Computed values

ωB97M-V//ωB97X-D3(BJ) predicts that the formation of PtHCl2I(CO)2 from PtCl2(CO)2 and HI by gas-phase oxidative addition (remark: this method missed its lab check on transition metals' reaction enthalpies) has a reaction enthalpy at 298 K of 70.7 kJ/mol, a Gibbs energy of reaction at 100 °C and 1 bar of 122.5 kJ/mol, a Gibbs energy of reaction at 200 °C and 1 bar of 137.1 kJ/mol, a Gibbs energy of reaction at 300 °C and 1 bar of 151.7 kJ/mol and a Gibbs energy of reaction at 400 °C and 1 bar of 166.2 kJ/mol.
PBE0-D3(BJ)//ωB97X-D3(BJ) gives dissociative electron attachment to gas-phase HfF4(PH3) yielding F⁻ and HfF3(PH3) (remark: not checked against measurements) a thermochemical threshold energy at 0 K of 3.55 eV.
LAK on r2SCAN geometries predicts that a Zn atom (bonded to 4 O at 1.85 to 2.40 Å) in amorphous InGaZnO4 (a-InGaZnO4) (defect-free quenched configuration #2) (remark: such values missed their lab check; a learned potential made the glass) has a quadrupole coupling C_Q of ⁶⁷Zn of 43.8 MHz.
r2SCAN with HSE06 band edges + a polaron self-interaction correction gives Rh on Al's site in zinc-blende AlAs in F-43m a zero phonon line (electron capture at charge +1) of 1.34 eV, a relaxation energy (electron capture at charge +1) of 0.25 eV, a mean phonon energy (electron capture at charge +1) of 28 meV, a lower bound on the Huang Rhys factor (electron capture at charge +1) of 8.9, a classical barrier to nonradiative capture (electron capture at charge +1) of 1.19 eV and an emission width at 300 K (electron capture at charge +1) of 0.28 eV.
harmonic transition-state theory on r2SCAN+rVV10//rev-vdW-DF2 gives the reaction Ti(cyclo[CCHCHCHCH])Cl3* → TiCl3* + cyclo[CCHCHCHCH]* on Al-terminated Al3Ti(110) (remark: the same calculation in rev-vdW-DF2 missed its lab check on barriers; may include the slab's own magnetism) a log10 of the backward rate constant in s⁻¹ (300 °C, per site at unit coverages) of 10.9.
HSE06 predicts that the F(O) defect in polar orthorhombic hafnia in Pca2_1 (at the O site with 3 Hf neighbors (average distance 2.10 Å), spin moment 0 μB in the +1 charge state and 1 μB in the 0 charge state) (remark: one charge is never the lowest (negative U); from an extrapolated curve; such values missed their lab check) has a relaxation energy (charge 0, from the geometry of charge +1) of 0.98 eV and a Huang Rhys factor (charge 0, from the geometry of charge +1) of 28.
r²SCAN predicts that TaN in P-6m2 (WC-type structure, in shear on (11-22) along [11-2-3], other stresses relaxed) has a lowest phonon frequency (over a small supercell's wavevectors without the translations, negative if imaginary, at 24.5% shear strain) of 2.21 THz.
r2SCAN+rVV10//rev-vdW-DF2 predicts that the HI(a) → H(a) + I(a) dissociation step on the W(110) facet (remark: not checked against measurements) has a reaction energy (each species adsorbed separately) of -2.66 eV.
r2SCAN + Landauer transport gives Ti substituting for Co at the Σ11 (113)[1-10] symmetric tilt grain boundary in fluorite CoSi2 (number of solute atoms per unit GB area = 2.13 nm⁻²) (remark: this method missed its lab check on pure metals' clean boundaries; the solute changed the boundary's structure; may not be converged) a specific resistance added to the clean boundary's of 0.24 fΩ m², a specific resistance of 2.23 fΩ m², a mean electron reflection probability of 64.1 % and a Landauer conductance per area of 0.2878 ×10¹⁵ S/m².
HSE06 on r2SCAN geometries gives a Zn atom (neighbours O at 1.92, 1.98 and 2.02 Å; H at 1.72 Å; nearest metal Ga at 2.96 Å; 1.72 Å from the defect) at an O vacancy holding one H (charge 0; as H on metal; the missing O was bonded to 1 Ga and 3 Zn; nearest metals Ga at 1.7 Å, Zn at 2.0 Å, Zn at 2.0 Å, Zn at 2.2 Å and Zn at 3.1 Å) in Ga-Zn-O in the amorphous phase (Ga:Zn at. ratio 1:5) (remark: not checked against measurements; a learned potential made the glass; the isotropic part lacks core polarization; this form is never the stable one in HSE06) an isotropic ⁶⁷Zn hyperfine coupling of 9.8 MHz, a principal ⁶⁷Zn hyperfine value (smallest in size) of 8.1 MHz, a principal ⁶⁷Zn hyperfine value (middle in size) of 8.9 MHz and a principal ⁶⁷Zn hyperfine value (largest in size) of 12.4 MHz.
LDA predicts that polar orthorhombic (Pca21) Hf0.5Zr0.5O2 with Gd on 12.5% of the cation sites and compensating vacancies on 3.12% of the O sites (fully relaxed, single Hf14Zr14Gd4O62 SQS) has a mean static permittivity (at fixed strain) of 24.7, a static permittivity along the long axis a (at fixed strain) of 21.1, a static permittivity along b (at fixed strain) of 25.0 and a static permittivity along the polar axis c (at fixed strain) of 28.1.
LAK on r2SCAN geometries predicts that heavily doped Ge (Fd-3m) with Al substituting for 1.85% of the host atoms (8.1×10²⁰ cm⁻³) (neutral dopants on a regular lattice, r2SCAN cell of the dopant-free crystal, SOC off, L valley used for the CBM) (remark: the same calculation in HSE06 missed its lab check) has a rise of the absorption edge (undoped host with as many holes in rigid bands) of 0.660 eV, an optical effective mass (undoped host with as many holes in rigid bands) of 0.303 m_e and a unscreened plasma energy (undoped host with as many holes in rigid bands) of 1.92 eV.
DD-RSH-CAM gives the Mo(i) defect in alpha-aluminum oxide (remark: a lower state may be missing; this method missed its lab check) a lowest stable charge of -4 e.
scalar-relativistic r2SCAN gives an isolated H⁰–Co⁰ atom pair (lowest state found, V(r)/(Z_1Z_2e²/4πε_0r)) (remark: not checked against measurements) a screening function (0.05 Å apart) of 0.694, a screening function (0.07 Å apart) of 0.614, a screening function (0.1 Å apart) of 0.519, a screening function (0.125 Å apart) of 0.458, a screening function (0.15 Å apart) of 0.407 and a screening function (0.2 Å apart) of 0.323.
scalar-relativistic r2SCAN gives an isolated pair of neutral Tc and Rh atoms (lowest electronic state found) a highest occupied orbital energy (1.3 Å apart) of -3.74 eV, a highest occupied orbital energy (1.4 Å apart) of -3.32 eV, a highest occupied orbital energy (1.5 Å apart) of -3.39 eV, a highest occupied orbital energy (1.6 Å apart) of -3.49 eV, a highest occupied orbital energy (1.8 Å apart) of -3.91 eV and a highest occupied orbital energy (2 Å apart) of -4.43 eV.
r²SCAN gives the In(Al) defect in θ-copper dialuminide (remark: not checked against measurements) a lowest principal value of the elastic dipole (positive if it expands the crystal) of 5.1 eV, a middle principal value of the elastic dipole (positive if it expands the crystal) of 5.4 eV and a highest principal value of the elastic dipole (positive if it expands the crystal) of 6.1 eV.
harmonic transition-state theory on rev-vdW-DF2 predicts that the CH3C + O → CH2C + OH reaction with all species adsorbed on Ru(0001) (remark: this method missed its lab check on barriers) has a log10 of the forward rate constant in s⁻¹ (200 °C, per site at unit coverages) of -3.2, a log10 of the forward rate constant in s⁻¹ (300 °C, per site at unit coverages) of -0.6, a log10 of the forward rate constant in s⁻¹ (400 °C, per site at unit coverages) of 1.3 and a log10 of the backward rate constant in s⁻¹ (300 °C, per site at unit coverages) of 5.3.
RPBE//rev-vdW-DF2 gives the decomposition of surface-bound MoOF3 to surface-bound MoF3 and oxygen adatom on Mo(321) (remark: this method puts whole depositions too far uphill) a reaction energy (each species adsorbed separately) of -0.45 eV.
r2SCAN+rVV10 predicts that Pca21 Y:ZrO2 (6.25% Y on the cation sublattice, 1.56% compensating V_O on the O sublattice, dopants filling adjacent (001) cation planes in sequence) (no applied stress, Zr30Y2O63 model cell, single-domain crystal, axis convention: 1 the longest axis, 3 parallel to P on the fluorite-referenced branch) (remark: not checked against measurements) has a piezoelectric constant d33 of -0.5 pm/V, a piezoelectric constant d31 of 0.4 pm/V, a piezoelectric constant d32 of -4.6 pm/V, a piezoelectric constant d15 of -0.7 pm/V, a piezoelectric constant d24 of 13.0 pm/V and a piezoelectric constant d33,f of a clamped film (along c) of -2.00 pm/V.
transition-state theory on ωB97M-V//r2SCAN+rVV10 gives the reaction Cl* + H* → HCl(g) (recombinative desorption; both atoms leave one Si atom) with both atoms from the first of two neighbouring top atoms that aren't dimerised (SiH-Cl and SiH-H) on Si(001)-2×1:H (otherwise fully H-covered) at +3.0% in-plane strain (surface cell area 2.51 nm²) (remark: r2SCAN+rVV10 missed its lab check on barriers) a log10 of the rate constant of crossing the barrier in s⁻¹ (400 °C) of -8.1, a log10 of the rate constant of crossing the barrier in s⁻¹ (600 °C) of -3.0, a log10 of the rate constant of crossing the barrier in s⁻¹ (800 °C) of 0.2 and a log10 of the rate constant of crossing the barrier in s⁻¹ (1000 °C) of 2.3.
harmonic transition-state theory on RPBE//rev-vdW-DF2 gives the decomposition of surface-bound CH2CHCHO to surface-bound CHCHCHO and hydrogen adatom on Cu(111) (remark: the reactant is unbound in this method, so this means little) a log10 of the forward rate constant in s⁻¹ (200 °C) of 2.6, a log10 of the forward rate constant in s⁻¹ (300 °C) of 4.5 and a log10 of the forward rate constant in s⁻¹ (400 °C) of 5.9.
PBEsol (partly with r2SCAN force constants) + T-matrix and Boltzmann transport gives the Na(Si) defect in 4H-silicon carbide (polytype 4H, quasicubic silicon site, charge-neutral with 3 unpaired electrons, 1×10^20 defects per cm³) (remark: the same calculation in r2SCAN missed its lab check; leaves out scattering by the defect's spin or reorientation; the change in the bonds probably reaches beyond the atoms calculated; from a small supercell, whose images affect the defect strongly) a mean phonon-defect scattering rate from the mass change alone (2 THz) of 0.0027 ns⁻¹, a mean phonon-defect scattering rate from the mass change alone (3 THz) of 0.014 ns⁻¹, a mean phonon-defect scattering rate from the mass change alone (4 THz) of 0.046 ns⁻¹, a mean phonon-defect scattering rate from the mass change alone (6 THz) of 0.28 ns⁻¹, a mean phonon-defect scattering rate from the mass change alone (8 THz) of 1.7 ns⁻¹ and a mean phonon-defect scattering rate from the mass change alone (12 THz) of 7.5 ns⁻¹.
PBEsol ΔSCF on r2SCAN+rVV10 geometries gives a C atom (in C7H5CoO2; bonded to O and Co) of reacted CoCp(CO)2 (inserted into a surface Si-O bond) on SiO2 (amorphous, dried, strained and exposed Si, free OH: 1.4/nm²) (coverage 0.69 × 10¹⁴ cm⁻²) (remark: its lab check passed, but had no case like this; one small patch, and a learned potential made the glass; the surface is metastable, as it has a lower form; other products may be lower; less sure, as electrons probably drifted into a level that the hole pulls down) a core-level C 1s binding energy (from the vacuum level of the adsorbate-free surface, calibrated to one measured line) of 293.26 eV.
PW6B95-D3(BJ)//ωB97X-D3(BJ) gives the gas-phase reaction Ru(dmpd)2 + Si(OH)4 → Ru(OSi(OH)3)(dmpd) + Hdmpd (second reactant: a molecular model of a silanol, in a model with no Si-H; surface modeled: silica; Hdmpd: 2,4-dimethyl-1,3-pentadiene, dmpd: 2,4-dimethylpentadienyl) (remark: not checked against measurements; the new group bends back onto the metal, which a surface may not allow) a reaction enthalpy at 298 K of 111.5 kJ/mol.
HSE06 on r2SCAN geometries gives C2/m β-Ga2O3 with 2.5% Ge substitution on the Ga sublattice (9.5×10²⁰ dopants/cm³) (ordered array of neutral impurities, 4 nearest-neighbor O, pure host's r2SCAN lattice, local symmetry C_s, spin-orbit coupling neglected) (remark: this method missed its lab check; another form is close in energy, and other methods may prefer it) an optical effective mass along a (undoped host with as many electrons in rigid bands) of 0.424 m_e, an optical effective mass along b (undoped host with as many electrons in rigid bands) of 0.410 m_e and an optical effective mass normal to a and b (undoped host with as many electrons in rigid bands) of 0.405 m_e.
LC-ωPBE gives a N3≡Ga• dangling bond near the SiO2/GaN polar-face interfaces (0.7 Å into the GaN from interface 1, the Ga face, (0001), of GaN against SiO2, total charge 0, reaction: Ga• + H2O → Ga-OH + H) (remark: one path at one site in one model; the dangling bond's spin starts on another atom; the released atom ends up bonded, not free; not checked against measurements) an energy of the initial state relative to the neutral dangling bond alone and H2O in the gas of -1.41 eV.
r2SCAN+rVV10 on rev-vdW-DF2 geometries gives an ordered monolayer of the carboxylic acid C7H6O2 (R-COOH → RCOO* + H*, R = phenyl, H* on a surface anion) on clean (101) facet of anatase-phase TiO2 (remark: not checked against measurements; a small difference, which magnifies errors) a reaction energy per added molecule (on going from 2.58 to 3.45 per nm², negative if favourable) of -1.8 eV.
a collision-limit estimate on PBE0-D3(BJ) gives the gas-phase reaction [La(iBu)3]2 → 2 La(iBu)3 (remark: not checked against measurements) a log10 of an upper bound on the high-pressure rate constant in s⁻¹ (200 °C) of 1.8, a log10 of an upper bound on the high-pressure rate constant in s⁻¹ (300 °C) of 4.9 and a log10 of an upper bound on the high-pressure rate constant in s⁻¹ (400 °C) of 7.1.
rev-vdW-DF2 gives HCOOH* dissociation to CHOH* + O* on CO/Rh(111) with 6.0 CO species/nm² (1.01 nm² surface supercell) (remark: this method missed its lab check on clean surfaces' barriers) an activation barrier from the adsorbed reactant of 1.33 eV, a reverse activation barrier from the separately adsorbed products of 0.75 eV and an energy of the transition state relative to the gas-phase reactant of 0.33 eV.
LC-ωPBE-D3(BJ)/SMD//B3LYP-D4 predicts that Si–Si bond scission by HF2⁻ in water for the silicon model cluster Si(OH)3–SiH3 (extra explicit waters: 3, etchant: 1 M, mechanism: associative) (remark: this method missed its lab check; the change with temperature is unreliable) has a log10 of the Eyring rate per bond in s⁻¹ (80 °C, 1 mol/L of etchant) of 1.3.
r2SCAN ΔSCF predicts that an In atom (neighbours O at 2.11, 2.14, 2.21, 2.23, 2.24 and 2.26 Å; nearest metal Zn at 2.93 Å) in amorphous multicomponent oxide with In, Ga and Zn cations in a mole ratio of 4:2:3 (defect-free quenched configuration #2) (remark: not checked against measurements; a learned potential made the glass) has a core-level In 3d binding-energy shift (relative to its element's mean in the defect-free film) of -0.21 eV.
ωB97M-V/SMD//B3LYP-D4 gives Si–O bond scission by the F⁻ ion in water for the SiH2(OH)–OSiH3 cluster model of hydrogen silsesquioxane (HSQ) (extra explicit waters: 3, etchant: 1 M, mechanism: associative) (remark: this method missed its lab check; rough, as its top isn't a saddle) a gas-phase electronic part of the Gibbs energy barrier at 25 °C of -91.3 kJ/mol, a continuum solvation part of the Gibbs energy barrier at 25 °C of 84.8 kJ/mol, a zero-point part of the Gibbs energy barrier at 25 °C of 9.7 kJ/mol, a thermal enthalpy part of the Gibbs energy barrier at 25 °C of -6.0 kJ/mol and an entropic (-TΔS) part of the Gibbs energy barrier at 25 °C of 65.7 kJ/mol.